Simulation summary

With r2SCAN+rVV10, we obtain for Hf0.5Zr0.5O2 in the polar orthorhombic Pca2_1 structure with Gd replacing 6.25% and Ti replacing 3.12% of the cations, charge-balanced by vacancies on 1.56% of the O sites (zero stress, single Zr15Hf14Gd2TiO63 SQS, single domain, axis 1 ∥ long axis, axis 3 ∥ P (fluorite reference)) (remark: not checked against measurements; functionals disagree widely) an effective d33,f of a film clamped by its substrate, along c of -3.19 pm/V.
With r2SCAN+rVV10, we obtain for the reaction Sr-O + HF → Sr-F + H-O of one molecule with one Sr-O bond in SrTiO3 with an amorphous structure (for cleavage of one typical Sr–O bond of length 2.65 Å, Sr center bound to 7 O, departing O bound to 1 Ti and 3 Sr, angles at O of 101°, 116° and 125° to the bond) (remark: a learned potential made the glass; other bonds change too; the molecule falls apart with no barrier) a ZPVE contribution to the reaction energy ΔEr (w.r.t. the gas-phase reactant and guest-free glass) of 0.11 eV.
With binary-encounter-Bethe (BEB) theory on G0W0 levels//ωB97X-D3(BJ), we obtain for gaseous GaHI (name: hydridoiodogallium) (remark: not checked against measurements) an electron-impact total ionization cross section (TICS) at 10 eV of 0.265 Å², an electron-impact total ionization cross section (TICS) at 12 eV of 1.42 Å², an electron-impact total ionization cross section (TICS) at 15 eV of 3.23 Å², an electron-impact total ionization cross section (TICS) at 20 eV of 5.61 Å², an electron-impact total ionization cross section (TICS) at 30 eV of 8.19 Å² and an electron-impact total ionization cross section (TICS) at 50 eV of 9.60 Å².
With G0W0@ωB97X-D3(BJ)//ωB97X-D3(BJ), we obtain for gaseous MoO2FCl (name: chlorofluorodioxomolybdenum) (remark: not checked against measurements) an IE of occupied level 7, numbered from the top with degenerate levels merged of 14.6 eV, an IE of occupied level 8, numbered from the top with degenerate levels merged of 15.5 eV, an IE of occupied level 9, numbered from the top with degenerate levels merged of 15.9 eV, an IE of occupied level 10, numbered from the top with degenerate levels merged of 16.6 eV, an IE of occupied level 11, numbered from the top with degenerate levels merged of 17.3 eV and an IE of occupied level 12, numbered from the top with degenerate levels merged of 25.5 eV.